Ga4Al2N3P3 (P3m1), Cd substituting for Ga (site 1 of 4), 1 in 12 / GGA-PBEsol (remark: doubtful) / total spin magnetic moment of the cell: 0.112 μ_B / largest on-site spin moment: 0.015 μ_B
TiSiO4 (P321), Ga replacing Si, substitution level 1/6 / GGA-PBEsol (remark: doubtful: the moment doesn't fit the electron count, so bands are partly filled on this k-mesh) / total spin magnetic moment of the cell: 0.837 μ_B / largest on-site spin moment: 0.101 μ_B
cubic SrTiO3 (Pm-3m), N replacing O, substitution level 1/24 / optB88-vdW / total spin magnetic moment of the cell: 1 μ_B / largest on-site spin moment: 0.603 μ_B
CeCoSn (P4/nmm), Bi substituting for Sn, 12.5% Bi / GGA-PBEsol / total spin magnetic moment of the cell: 9.121 μ_B / largest on-site spin moment: 0.987 μ_B
ilmenite NaSbO3, neutral vacant Sb site, 40-atom supercell / SCAN / total spin magnetic moment of the cell: 5 μ_B / largest on-site spin moment: 0.647 μ_B
BaMnO3 (P63mc), neutral Mn-on-Ba antisite, 30-atom supercell / PW91 / total spin magnetic moment of the cell: 22.99 μ_B / largest on-site spin moment: 4.471 μ_B
Al2O3 (R3m), neutral vacant Al site (6-fold site), 35-atom supercell / GGA-PBE / total spin magnetic moment of the cell: 3 μ_B / largest on-site spin moment: 0.447 μ_B
CuGaW2O8 (P2), P substituting for O (site 4 of 4), 1 in 16 / GGA-PBEsol (remark: doubtful) / total spin magnetic moment of the cell: 1 μ_B / largest on-site spin moment: 0.352 μ_B
NaCoZr2F11 (C2/m), O replacing F (site 5 of 5), 9.09% O substitution / r²SCAN / total spin magnetic moment of the cell: 4 μ_B / largest on-site spin moment: 3.219 μ_B
TiPBr (P3m1), Si substituting for P, 1 in 9 / HSE / total spin magnetic moment of the cell: 1 μ_B / largest on-site spin moment: 0.149 μ_B
GeSi5N8 (R-3m), neutral vacant N site (next to 4 Si), 28-atom supercell / PBE+D3(BJ) (remark: doubtful: the moment doesn't fit the electron count, so bands are partly filled on this k-mesh) / total spin magnetic moment of the cell: 0.619 μ_B / largest on-site spin moment: 0.213 μ_B
calcite-type ZnCO3, Sb replacing Zn, substitution level 1/8 / PBE+D3(BJ) / total spin magnetic moment of the cell: 1 μ_B / largest on-site spin moment: 0.304 μ_B
MgMnS2 (Pm), neutral vacant S site (next to 3 Mg and 2 Mn), 32-atom supercell / GGA-PBE / total spin magnetic moment of the cell: 0.001 μ_B / largest on-site spin moment: 4.174 μ_B
BaSrHf2O6 (Cmmm), N replacing O (site 2 of 3), 16.7% N substitution / RPBE / total spin magnetic moment of the cell: 1 μ_B / largest on-site spin moment: 0.569 μ_B
Ge3Si3N8 (R3), neutral vacant N site (next to 2 Ge and 1 Si), 28-atom supercell / GGA-PBEsol (remark: doubtful) / total spin magnetic moment of the cell: 0.480 μ_B / largest on-site spin moment: 0.067 μ_B
W2S3Se (P3m1), N replacing S (site 2 of 3), substitution level 1/12 / PBE+D3(BJ) (remark: doubtful) / total spin magnetic moment of the cell: 0.117 μ_B / largest on-site spin moment: 0.017 μ_B